Simulation summary

gaseous Si(NSi2H6)⁻, triplet, anion of: (disilylamido)silicon by r²SCAN-D4//ωB97X-D3(BJ) (remark: the singlet is spin-contaminated, so the true gap is probably about twice this) => singlet–triplet electronic energy gap (E_S − E_T) 0.15 eV
an isolated pair of neutral Ti and Ga atoms, lowest electronic state found, relative to the separate atoms by scalar-relativistic CCSD(T) (remark: not checked against measurements) => interatomic potential at 0.6 Å 632.4 eV, interatomic potential at 0.7 Å 369.5 eV, interatomic potential at 0.8 Å 231.0 eV, interatomic potential at 0.9 Å 149.2 eV, interatomic potential at 1 Å 96.78 eV, interatomic potential at 1.1 Å 62.86 eV
polar orthorhombic HfO2 (space group 29) with a cation-site Ce fraction of 6.25%, epitaxially strained to the (001) plane of the polar phase at 0% biaxial strain, in its own lowest-energy orientation, single Hf30Ce2O64 SQS by PBEsol (remark: not checked against measurements) => relative energy (polar Pca2_1 film = 0) 0.0 meV per formula unit
CHC(O)O + O → CC(O)O + OH reaction with all species adsorbed on Ru(10-15) by harmonic transition-state theory on rev-vdW-DF2 (remark: this method missed its lab check on barriers) => log10 of the forward rate constant in s⁻¹ at 200 °C, per site at unit coverages -3.3, log10 of the forward rate constant in s⁻¹ at 300 °C, per site at unit coverages -0.4, log10 of the forward rate constant in s⁻¹ at 400 °C, per site at unit coverages 1.7, log10 of the reverse rate constant in s⁻¹ at 300 °C, per site at unit coverages -2.9
Ga-Zn-O in the amorphous phase (Ga:Zn at. ratio 5:1), O atom (neighbours Ga at 1.82 Å (which has 4 O), Ga at 1.84 Å (5 O), Ga at 1.90 Å (4 O); 2.58 Å from the defect) at interstitial H (charge -1; as H on metal; nearest metals Ga at 1.6 Å, Ga at 2.5 Å, Ga at 2.8 Å, Ga at 3.0 Å and Ga at 3.3 Å) by HSE06 on r²SCAN geometries (remark: such values missed their lab check; a learned potential made the glass; usually not the lowest form at this charge) => C_Q (e²qQ/h) of ¹⁷O 5.73 MHz, electric-field-gradient (EFG) asymmetry η 0.34
substitutional Mo on W sites at the (112)[1-10] symmetric tilt grain boundary of C11b-WSi2, solute concentration at the boundary of 1 atom/0.82 nm² by PBEsol (remark: not checked against measurements) => ΔW_sep per solute atom (Rice-Wang), solute at the most stable site of either fracture surface, negative for embrittlement -0.02 eV
O absorbed interstitially just under the Si-terminated CoSi2(111) surface, weakest-bound of 2 O_ads per cell (4.0 nm⁻²) taken to its lowest-energy site with depth between 2.58 and 5.16 Å, the rest remaining O_ads by rev-vdW-DF2 (remark: a whole plane shifted sideways, so it may depend on the slab's size) => maximum host displacement Δr_max due to all O atoms in the cell 0.59 Å, substrate deformation energy per supercell caused by all its O atoms 2.32 eV
a free-standing (100) film of 8 cation layers cut from antipolar orthorhombic (Pbca) ZrO2, indexed on a 10.1 × 5.3 × 5.1 Å cell, bare by r²SCAN+rVV10 (remark: not checked against measurements) => average metal–oxygen bond distance for surface O bonded to 2 cations 1.99 Å, average Bader charge on surface O atoms bonded to 2 cations -1.23 e, average metal–oxygen bond distance for surface O bonded to 4 cations 2.23 Å, average Bader charge on surface O atoms bonded to 4 cations -1.37 e